Computed values

DFT-r2SCAN run on a-InGaZnO₄, O atom (bonded to 1 In, 1 Ga and 2 Zn; 3.05 Å from the defect) at an O vacancy (charge +2; the missing O was bonded to 2 Ga and 1 Zn; nearest metals Ga at 2.3 Å, Zn at 2.6 Å, Ga at 3.0 Å, Ga at 3.4 Å and Zn at 3.4 Å) (remark: such values missed their lab check; a learned potential made the glass) finished: oxygen-17 quadrupolar coupling C_Q = -1.24 MHz, quadrupole asymmetry parameter η = 0.78